Calculations on Ir(hfac)(CO)2 adsorbed on Ir(211) (hfac: hexafluoroacetylacetonate) with rev-vdW-DF2 (remark: some starts fell apart, so it may be short-lived) yield a change in zero-point energy upon adsorption of -0.12 eV, a net charge of the adsorbed species by Bader analysis of -0.89 e, a ΔΦ (after minus before adsorption) at one adsorbate per 1.82 nm² of 0.39 eV and a harmonic ν_max of the adsorbate of 3088 1/cm. Calculations on chd adsorbed on Si-terminated tetragonal MoSi2(112) (chd: 1,3-cyclohexadiene) with rev-vdW-DF2 yield a change in zero-point energy upon adsorption of 0.05 eV, a net charge of the adsorbed species by Bader analysis of -1.06 e, a ΔΦ (after minus before adsorption) at one adsorbate per 1.24 nm² of -0.38 eV and a harmonic ν_max of the adsorbate of 3077 1/cm.